Calculated properties

With HSE06 hybrid DFT, we obtain for an O vacancy near the amorphous Al2O3/β-Ga2O3(-201) interface (3-coordinated site (all Al) in amorphous Al2O3, 3.4 Å away from interface 2) (remark: one site in one model; this method missed its lab check) an isotropic Al-27 hyperfine coupling of the atom with the most spin (charge state +1) of 450.8 MHz.
Calculations on oxygen vacancy near the a-HfO2/a-Al2O3 interface (3-coordinated site (all Al) in amorphous Al2O3, 4.2 Å away from interface 2) with HSE06 hybrid DFT (remark: one site in one model; this method missed its lab check) yield an isotropic Al-27 hyperfine coupling of the atom with the most spin (charge state +1) of 338.6 MHz.
With HSE06 hybrid DFT, we obtain for oxygen vacancy near the a-Al2O3/a-SiO2 interface (3-coordinated site (all Al) in amorphous Al2O3, 4.4 Å away from interface 1) (remark: one site in one model; this method missed its lab check) an isotropic Al-27 hyperfine coupling of the atom with the most spin (charge state +1) of 575.7 MHz.
Calculations on a Si dangling-bond center (•Si≡N3) with its Si replaced by Al near the interface between SiO2 and the underlying Si3N4 (a-Si3N4 side of interface 1, d = 2.0 Å) with HSE06 hybrid DFT (remark: one site in one model; this method missed its lab check) yield an isotropic Al-27 hyperfine coupling of the atom with the most spin (charge state -3) of 830.9 MHz.
With HSE06 hybrid DFT, we obtain for V_O–H complex near the a-Al2O3/a-InGa3Zn2O8 interface (a-Al2O3 side of interface 1, d = 5.2 Å) (remark: one site in one model; the passivant doesn't stay bonded at the defect; this method missed its lab check) an isotropic Al-27 hyperfine coupling of the atom with the most spin (charge state +2) of 549.4 MHz.
Calculations on an O vacancy close to the interface between Al2O3 and 4H-SiC(0001) (a-Al2O3/4H-SiC(0001) Si-face, interface 1, 5.4 Å into the a-Al2O3, site bonded to 3 Al) with HSE06 hybrid DFT (remark: one site in one model; this method missed its lab check) yield an isotropic Al-27 hyperfine coupling of the atom with the most spin (charge state +1) of 429.9 MHz.
Calculations on oxygen vacancy near the a-Al2O3/a-InGaZnO4 interface (3-coordinated site (all Al) in amorphous Al2O3, 5.1 Å away from interface 2) with HSE06 hybrid DFT (remark: one site in one model; this method missed its lab check) yield an isotropic Al-27 hyperfine coupling of the atom with the most spin (charge state +1) of 588.8 MHz.